{"formula": "NbMo", "sg": "#129", "xc": "GGA-PBEsol", "B0 [GPa]": 231}
{"formula": "Hf3Zr6N", "sg": "#36", "xc": "GGA-PBEsol", "B0 [GPa]": 114}
{"formula": "TaPt2S3Se3", "sg": "Cm", "xc": "rVV10", "B0 [GPa]": 45}
{"formula": "MgCu2In", "sg": "P63/mmc", "xc": "GGA-PBEsol", "B0 [GPa]": 90}
{"formula": "MgCd3TeSe3", "sg": "#160", "xc": "r²SCAN", "B0 [GPa]": 48}
{"formula": "Pt2AgSe3", "sg": "#164", "xc": "r²SCAN", "B0 [GPa]": 63}
{"formula": "Mg2In7", "sg": "#162", "xc": "PET-OMat-S (machine-learned potential)", "B0 [GPa]": 34}
{"formula": "LaSc5Zn4", "sg": "P4/mmm", "xc": "MACE-MPA-0 (machine-learned potential)", "B0 [GPa]": 47}
{"formula": "Ge5S6", "sg": "#12", "xc": "PET-OMat-S (machine-learned potential)", "B0 [GPa]": 36}
{"formula": "Fe3Pt5CoNi", "sg": "Pm", "xc": "EAM (force field)", "B0 [GPa]": 217}
{"formula": "Ti3Ru2Cu", "sg": "#123", "xc": "GGA-PBEsol", "B0 [GPa]": 196}
{"formula": "BaLa3", "sg": "R-3m", "xc": "GGA-PBEsol", "B0 [GPa]": 21}
{"formula": "La3Ni2Ge2", "sg": "Immm", "xc": "SevenNet-l3i5 (machine-learned potential)", "B0 [GPa]": 58}
{"formula": "CsRbBi2S4", "sg": "C2", "xc": "PET-MAD-S 1.6 (machine-learned potential)", "B0 [GPa]": 14}
{"formula": "NbRu2Fe", "sg": "#123", "xc": "SevenNet-l3i5 (machine-learned potential)", "B0 [GPa]": 278}
{"formula": "Sc4FeRh3", "sg": "#139", "xc": "PET-OMat-S (machine-learned potential)", "B0 [GPa]": 128}